Computed values

We ran rev-vdW-DF2 on CuInAg (I4mm, tetragonal) (using the CuInSn cell parameters) and found that its average DOS within approximately ±0.2 eV of the Fermi level is 0.344 states/eV per atom.

We ran GGA-PBEsol on HfVW2Si4 (Pmm2, orthorhombic) (using the HfTiW2Si4 cell parameters) and found that its average DOS within approximately ±0.2 eV of the Fermi level is 0.559 states/eV per atom.

When BiVC2 (P3m1, trigonal) is calculated with LDA, the average DOS within approximately ±0.2 eV of the Fermi level is 0.494 states/eV per atom.

We ran GGA-PBE on PdCo3 (R-3m) (-1.5% biaxial strain in the (0001) plane) and found that its average DOS within approximately ±0.2 eV of the Fermi level is 1.136 states/eV per atom, its mean carrier speed at the Fermi energy is 2.961 10⁵ m/s, its spin polarization near the Fermi level is -70.47 %, its largest atomic spin magnetic moment is 1.757 μB and its half-trace of the in-plane stress tensor (compression negative) is -6.444 GPa.

We ran GGA-PBEsol on AuAgSb3 (C2) and found that its average DOS within approximately ±0.2 eV of the Fermi level is 0.435 states/eV per atom.

When Y2BiO2 (I4/mmm) (+1.5% biaxial strain in the (001) plane, other dimensions held) is calculated with GGA-PBEsol (remark: doubtful), the average DOS within approximately ±0.2 eV of the Fermi level is 0.123 states/eV per atom.

When Fe2MnPt3Ni2 (Pmmm, orthorhombic) is calculated with rVV10 (remark: not the ground state), the average DOS within approximately ±0.2 eV of the Fermi level is 0.890 states/eV per atom, the spin polarization near the Fermi level is -22.58 % and the largest atomic spin magnetic moment is 3.148 μB.

When K2MoCl3Br3 (R3m, rhombohedral) (uniaxial [0001] strain of -2.25%) is calculated with GGA-PBE, the average DOS within approximately ±0.2 eV of the Fermi level is 0.611 states/eV per atom, the spin polarization near the Fermi level is 100 %, the largest atomic spin magnetic moment is 1.630 μB, the strain energy is 1.108 meV atom⁻¹ and the uniaxial stress (+ tensile, − compressive) is -0.424 GPa.

When MoZrN2 (P4/mmm, tetragonal) (using the HfZrN2 cell parameters) is calculated with revTPSS, the average DOS within approximately ±0.2 eV of the Fermi level is 0.693 states/eV per atom and the mean carrier speed at the Fermi energy is 4.452 10⁵ m/s.

When tetragonal dimolybdenum nitride (uniaxial [100] strain of +0.75%) is calculated with GGA-PBEsol, the average DOS within approximately ±0.2 eV of the Fermi level is 0.613 states/eV per atom, the strain energy is 0.059 meV atom⁻¹ and the uniaxial stress (+ tensile, − compressive) is 4.690 GPa.

When BaCu3Ga4 (P4/mmm) is calculated with LDA, the average DOS within approximately ±0.2 eV of the Fermi level is 0.450 states/eV per atom.

We ran r²SCAN on TaNbCo6 (P-6m2, hexagonal) (uniaxial [0001] strain of +1.2%) and found that its average DOS within approximately ±0.2 eV of the Fermi level is 0.839 states/eV per atom, its strain energy is 1.987 meV atom⁻¹ and its uniaxial stress (+ tensile, − compressive) is 4.769 GPa.